First-principles data

[r2SCAN meta-GGA] Be₂IrTi (space group Fm3̄m, cubic): E_f = -0.60 eV per atom
[r2SCAN+D3] ZrSb₃ (space group P2₁/m, monoclinic), (001) surface plane: γ_surf = 0.23 J m⁻²
[r2SCAN meta-GGA] TiMnAl (space group Imma), (112) surface: γ_surf = 1.85 J m⁻²
[r2SCAN meta-GGA] Co₂ZrScSi₂ (space group Pmc2₁, orthorhombic): B_0 = 146 GPa